Task: estimate the SevenNet-0 (machine-learned potential) result for Fe2 Ge1 Mn1 (R-3m) (+3% (0001) biaxial strain).
Answer: energy relative to the unstrained structure 23.55 meV per atom and mean in-plane stress σ∥ (positive = tensile) 10.09 GPa

Task: estimate the r²SCAN+D3(BJ) result for Nb1 Pt1 Te4 (P2/m) (at 4.5 GPa).
Answer: a 5.666 Å, lattice constant b 3.797 Å, lattice parameter c 6.904 Å, volumetric mass density 8.926 g/cm³, mean nearest-neighbor separation 2.705 Å and shortest Te–neighbor distance in the first coordination shell 2.658 Å

Task: estimate the r2SCAN result for Au1 Pd1 (R-3m) (+2.4% strain along the [1-100] axis, no transverse cell relaxation).
Answer: ⟨vF⟩ 5.149 10⁵ m/s

Task: estimate the PBEsol result for B1 C2 Ga1 Li2 (P-6m2).
Answer: mean atomic volume 10 Å³/atom

Q: What does PBEsol give for NaLi2H3 (P-3m1) (+2% uniaxial strain along [11-20], other dimensions held)?
A: The energy relative to the unstrained structure is 0.826 meV per atom and the tension-positive uniaxial stress is 1.343 GPa.

Task: estimate the MACE-MPA-0+D3(BJ) (machine-learned potential) result for zinc tin trioxide (R3m).
Answer: min. optical phonon freq. at Γ (imag. as negative) 117.6 1/cm

Q: What does MS2 give for Cu2 Ga2 Hf1 O8 Sn1 (Imm2)?
A: The theoretical Eg is 0.0 eV.

Task: estimate the HSE06 result for HfTiI8 (P2) (+1% uniaxial strain along [100]).
Answer: theoretical Eg 1.9 eV

Task: estimate the PBEsol result for anatase (titania).
Answer: transverse acoustic velocity vT in polycrystalline form 3.849 km/s and θD from elastic constants 574.9 K
As measured, TiO2 (phase not stated) has a Debye temperature of 781 K (298 K, from elastic constants, sound velocities). As measured, TiO2 (rutile, P42/mnm) has a transverse speed of sound of 5.14 km/s (polycrystal).

Task: estimate the WC result for IrRhNiAl3 (P3m1).
Answer: electronic DOS in a window of about ±0.2 eV centered on the Fermi energy 0.527 states/eV per atom

Task: estimate the LDA result for Ga3PAs2 (P3m1).
Answer: mean atomic volume 22 Å³/atom

Q: What does PET-OMat-S (machine-learned potential) give for Mn3CuAu2Sn2 (Amm2) (+1% uniaxial strain along [100])?
A: The mean atomic volume is 17 Å³/atom.

Q: What does RPBE give for Ni1 Pd1 (P4mm) (remark: doubtful: it includes the strain energy of another functional's geometry)?
A: The energy relative to the P4/mmm ordering with 22% unlike pairs is -3.345 meV per atom.

Task: estimate the r2SCAN result for Ag1 La1 Sb2 (P4/nmm) (-1.2% (100) biaxial strain) (remark: doubtful).
Answer: electronic DOS in a window of about ±0.2 eV centered on the Fermi energy 0.214 states/eV per atom

Q: What does PBE give for HfSi3O8 (C2) (+1.6% uniaxial strain along [001], other dimensions held)?
A: The me* is 0.63 m_0.

Q: What does MEAM (force field) give for Al3 Mg1 (Cmmm) (-3% (001) biaxial strain) (remark: without LO-TO splitting)?
A: The ω_max(Γ) is 353 1/cm.

Q: What does vdW-DF-C09 give for ordered MgS0.5Se0.5 (Cm)?
A: The enthalpy of formation is -1.4 eV/atom.

Task: estimate the PET-MAD-S 1.6 (machine-learned potential) result for Cu1 In2 Sn1 (P21/m).
Answer: G_VRH 11.55 GPa and Hill-averaged Young's modulus 32.17 GPa

Task: estimate the PBE result for Mo1 Nb1 S8 W2 (Pmm2) (+1% (010) biaxial strain).
Answer: electronic DOS in a window of about ±0.4 eV centered on the Fermi energy 0.224 states/eV per atom

Task: estimate the r2SCAN result for ordered Si0.625Ge0.375 (P-43m) (at 1 GPa).
Answer: min. optical phonon freq. at Γ (imag. as negative) 107.1 1/cm

Q: What does r2SCAN give for TiTaSi4 (F222) (-2.4% uniaxial strain along [100])?
A: The electronic DOS in a window of about ±0.2 eV centered on the Fermi energy is 0.267 states/eV per atom.

Q: What does PBEsol give for Cs2Se3 (Cmc21) (on the lattice of Cs2Te3)?
A: The mean nearest-neighbor separation is 2.873 Å and the average Se-site bond length (first coordination sphere) is 2.388 Å.

Q: What does PBEsol give for In2GaAlN4 (P21)?
A: The mean atomic volume is 13 Å³/atom.

Task: estimate the r2SCAN result for In2AsSb (P3m1) (at 3 GPa) (remark: without LO-TO splitting).
Answer: ω_max(Γ) 219 1/cm